Crystal & Space group & Case & Theory & Remark & Isotropic ¹H HFCC a_iso [MHz] & ¹H anisotropic hyperfine constant b (A∥ = a + 2b) [MHz] & Local spin population from Voronoi analysis [electrons] & s-projected spin magnetization within the atom's PAW sphere [electrons] & Local p-channel spin population (PAW-sphere projection) [electrons] \\
\hline
cubic Y2O3 & Ia-3 & N on O's site next to interstitial H, charge +1, spin 1/2, about C1 symmetry, nucleus: H with 1 N at 1.04 Å and 3 Y at 2.43 to 2.66 Å, part of the defect, 1.04 Å from the atom with the most spin & HSE06 & this charge is never the stable one & -45.3 & 24.7 & 0.047 & -0.011 & 0.007 \\
HfO4Zr & Pc, no. 7 & (La_Hf + H_i) complex, polar orthorhombic phase, Hf and Zr in alternate (001) planes, charge -1, spin 1/2, about C1 symmetry, nucleus: H with 1 O at 1.02 Å, 1 Hf at 2.42 Å and 1 La at 2.46 Å, part of the defect, 2.63 Å from the atom with the most spin & HSE06 & this charge is never the stable one & 22.8 & 19.4 & 0.240 & 0.007 & 0.014 \\